An ultrathin sheet of rhombohedral MgSnSi₂O₆ [R3] (3 monolayers) was studied in HSE06+D3 (remark: doubtful), where its electron affinity χ equals 0.7 eV.